DFT results

DFT-PBEsol gives AgAlSe2 [P-4m2] a Hill shear modulus of 17.83 GPa, an E_VRH of 48.84 GPa, an elastic constant C11 of 93.75 GPa, an elastic constant C12 of 35.23 GPa, an elastic constant C13 of 54.70 GPa and an elastic constant C33 of 85.69 GPa. PET-OMAD-S (machine-learned potential) predicts that PtPd4Au4 [I4/mmm] has a Hill shear modulus of 44.19 GPa, an E_VRH of 123.0 GPa, an elastic constant C11 of 260.6 GPa, an elastic constant C12 of 137.4 GPa, an elastic constant C13 of 171.3 GPa and an elastic constant C33 of 225.4 GPa. MACE-MPA-0+D3(BJ) (machine-learned potential) gives CdPb3Ta4O14 [R-3m] a Hill shear modulus of 83.73 GPa, an E_VRH of 216.5 GPa, a highest Γ-point phonon frequency of the simulation cell of 853.7 cm^-1, an energy relative to the composition-weighted average of Pb2Ta2O7 and Cd2Ta2O7 in their Fd-3m forms of -20.11 meV/atom, a Poisson's ratio from the Hill-averaged bulk and shear moduli of 0.293 and a longitudinal acoustic velocity (polycrystalline average) of 5.585 km s⁻¹. PET-OMat-S (machine-learned potential) predicts that Ti2Cr [I4/mmm] has a Hill shear modulus of 15.35 GPa, an E_VRH of 44.11 GPa, an elastic constant C11 of 193.7 GPa, an elastic constant C12 of 90.07 GPa, an elastic constant C13 of 87.63 GPa and an elastic constant C33 of 146.1 GPa. PET-OMat-S+D3(BJ) (machine-learned potential) gives Na3FeSiCO7 [P21/m] (remark: not the ground state) a Hill shear modulus of 26.76 GPa, an E_VRH of 71.71 GPa, a Poisson's ratio from the Hill-averaged bulk and shear moduli of 0.340, a longitudinal acoustic velocity (polycrystalline average) of 6.040 km s⁻¹, a vt (polycrystal) of 2.974 km s⁻¹ and a Debye characteristic temperature from elastic data of 438.0 K. PET-OMat-S (machine-learned potential) predicts that Ti3Ta2Ru4Co [P4mm] has a Hill shear modulus of 74.60 GPa, an E_VRH of 199.8 GPa, an elastic constant C11 of 326.3 GPa, an elastic constant C12 of 134.0 GPa, an elastic constant C13 of 169.0 GPa and an elastic constant C33 of 271.7 GPa. DFT (r2SCAN) gives BaAcO2I [I4mm] a Hill shear modulus of 18.51 GPa, an E_VRH of 47.20 GPa, an elastic constant C11 of 86.63 GPa, an elastic constant C12 of 26.90 GPa, an elastic constant C13 of 18.25 GPa and an elastic constant C33 of 39.78 GPa. PET-OMAD-S (machine-learned potential) predicts that NbAg3 [Fm-3m] has a Hill shear modulus of 31.06 GPa, an E_VRH of 86.79 GPa, a ΔH_mix from the Im-3m end members Nb and Ag of 305.5 meV/atom and a Poisson's ratio from the Hill-averaged bulk and shear moduli of 0.397. PET-MAD-S 1.6 (machine-learned potential) gives W2IrRh3Al2 [I4mm] a Hill shear modulus of 127.7 GPa, an E_VRH of 320.6 GPa, a highest Γ-point phonon frequency of the simulation cell of 378.3 cm^-1, an energy relative to the composition-weighted average of WRh2Al and WIr2Al in their P4/mmm forms of -6.964 meV/atom, a Poisson's ratio from the Hill-averaged bulk and shear moduli of 0.255 and a longitudinal acoustic velocity (polycrystalline average) of 5.338 km s⁻¹. SevenNet-l3i5+D3(BJ) (machine-learned potential) predicts that BaSrPt [F-43m] has a Hill shear modulus of 9.98 GPa, an E_VRH of 27.12 GPa, an elastic constant C11 of 62.22 GPa, an elastic constant C12 of 16.87 GPa, an elastic constant C44 of 5.34 GPa and a Poisson's ratio from the Hill-averaged bulk and shear moduli of 0.359. PET-OMat-S (machine-learned potential) gives TaTi5 [P6/mmm] a Hill shear modulus of 43.65 GPa, an E_VRH of 116.9 GPa, an elastic constant C11 of 192.8 GPa, an elastic constant C12 of 103.8 GPa, an elastic constant C13 of 60.56 GPa and an elastic constant C33 of 252.6 GPa. rVV10 predicts that Hf4SnS3Se7 [P3m1] has a Hill shear modulus of 22.24 GPa, an E_VRH of 55.41 GPa, an elastic constant C11 of 115.6 GPa and an elastic constant C12 of 25.94 GPa. PET-OMat-S (machine-learned potential) gives Y3MnAl3Ge2 [P-62m] (remark: not the ground state) a Hill shear modulus of 57.35 GPa, an E_VRH of 134.1 GPa, an elastic constant C11 of 128.3 GPa, an elastic constant C12 of 31.05 GPa, an elastic constant C13 of 42.09 GPa and an elastic constant C33 of 120.0 GPa. WC predicts that SnPbTi2O6 [I4mm] has a Hill shear modulus of 46.27 GPa, an E_VRH of 117.5 GPa, a Poisson's ratio from the Hill-averaged bulk and shear moduli of 0.270, a longitudinal acoustic velocity (polycrystalline average) of 4.663 km s⁻¹, a vt (polycrystal) of 2.616 km s⁻¹ and a Debye characteristic temperature from elastic data of 371.4 K. MACE-MPA-0 (machine-learned potential) gives CaScCuSe3 [P21/m] a Hill shear modulus of 26.17 GPa, an E_VRH of 66.94 GPa, a Poisson's ratio from the Hill-averaged bulk and shear moduli of 0.279, a longitudinal acoustic velocity (polycrystalline average) of 4.236 km s⁻¹, a vt (polycrystal) of 2.345 km s⁻¹ and a Debye characteristic temperature from elastic data of 275.9 K. PET-OMat-S (machine-learned potential) predicts that Cu2InAlTe4 [I-42m] has a Hill shear modulus of 20.21 GPa, an E_VRH of 52.97 GPa, an elastic constant C11 of 63.28 GPa, an elastic constant C12 of 38.97 GPa, an elastic constant C13 of 37.94 GPa and an elastic constant C33 of 62.67 GPa. DFT-PBEsol predicts that NaLi2AgI4 [Aem2] has a Hill shear modulus of 3.45 GPa, an E_VRH of 9.69 GPa, a Poisson's ratio from the Hill-averaged bulk and shear moduli of 0.405, a longitudinal acoustic velocity (polycrystalline average) of 2.354 km s⁻¹, a vt (polycrystal) of 0.942 km s⁻¹ and a Debye characteristic temperature from elastic data of 97.29 K. PET-OMat-S (machine-learned potential) gives SrAg2Al2 [P4/nmm] a Hill shear modulus of 18.08 GPa, an E_VRH of 48.92 GPa, an elastic constant C11 of 76.94 GPa, an elastic constant C12 of 35.73 GPa, an elastic constant C13 of 49.72 GPa and an elastic constant C33 of 75.56 GPa. MACE-MPA-0+D3(BJ) (machine-learned potential) gives Sn2SiGeS4Se4 [P1] a Hill shear modulus of 19.61 GPa, an E_VRH of 50.44 GPa, a highest Γ-point phonon frequency of the simulation cell of 364.9 cm^-1, an energy relative to the composition-weighted average of SnGeS2Se2 and SnSiS2Se2 in their Cm forms of -4.006 meV/atom and a Poisson's ratio from the Hill-averaged bulk and shear moduli of 0.286. PET-OMat-S (machine-learned potential) gives Pd3Se2 [R32] a Hill shear modulus of 27.06 GPa, an E_VRH of 73.80 GPa, an elastic constant C11 of 136.7 GPa, an elastic constant C12 of 89.84 GPa, an elastic constant C13 of 58.09 GPa and an elastic constant C33 of 131.7 GPa. MACE-MPA-0+D3(BJ) (machine-learned potential) gives Al2Ga3NP4 [C2] a Hill shear modulus of 45.65 GPa, an E_VRH of 118.8 GPa, a highest Γ-point phonon frequency of the simulation cell of 554.1 cm^-1, an energy relative to the composition-weighted average of Al5NP4 and Ga5NP4 in their I-4 forms of -16.71 meV/atom, a Poisson's ratio from the Hill-averaged bulk and shear moduli of 0.301 and an empirically predicted hardness HV of 6.893 GPa. BEEF-vdW predicts that AgIn2SbTe2 [I-4m2] has a Hill shear modulus of 13.31 GPa, an E_VRH of 35.14 GPa, a Poisson's ratio from the Hill-averaged bulk and shear moduli of 0.320, a longitudinal acoustic velocity (polycrystalline average) of 3.053 km s⁻¹, a vt (polycrystal) of 1.571 km s⁻¹ and a Debye characteristic temperature from elastic data of 157.7 K. PET-OMat-S (machine-learned potential) predicts that TaAuAl [P4/nmm] has a Hill shear modulus of 38.60 GPa, an E_VRH of 105.9 GPa, an elastic constant C11 of 162.3 GPa, an elastic constant C12 of 132.6 GPa, an elastic constant C13 of 112.5 GPa and an elastic constant C33 of 200.7 GPa. DFT (r2SCAN) gives Ga3PAs2 [Pm] a Hill shear modulus of 51.05 GPa, an E_VRH of 125.6 GPa, a Poisson's ratio from the Hill-averaged bulk and shear moduli of 0.230, an empirically predicted hardness HV of 7.709 GPa, a longitudinal acoustic velocity (polycrystalline average) of 5.431 km s⁻¹ and a vt (polycrystal) of 3.216 km s⁻¹.